Computed values

HgMg₂TeSSe [Pm]; MACE-MPA-0 (machine-learned potential); mean atomic volume 29.5 Å^3/atom